## koechlinite (Bi2MoO6)
r2SCAN+U results
density: 8.07 g/cm^3
decomposition energy ΔE_d (compound minus competing phases): -20 meV/atom
expt.: density 8.25 g/cm³ (γ, X-ray density, X-ray diffraction)

## Ho4CSe3 (space group Cmmm)
DFT (r2SCAN) results
density: 8.73 g/cm^3
decomposition energy ΔE_d (compound minus competing phases): 0 meV/atom
electronic density of states at the Fermi level N(E_F): 0.27 per eV per atom

## rhombohedral potassium iodate
DFT (r2SCAN) results
density: 3.98 g/cm^3
cohesion energy: 3.11 eV atom⁻¹
expt.: KIO3 (P1): density 3.89 g/cm³ (298 K)

## Ba4GaSb3O12 (space group #141)
r2SCAN+rVV10 results
density: 6.93 g/cm^3
decomposition energy ΔE_d (compound minus competing phases): 24 meV/atom
cohesion energy: 5.08 eV atom⁻¹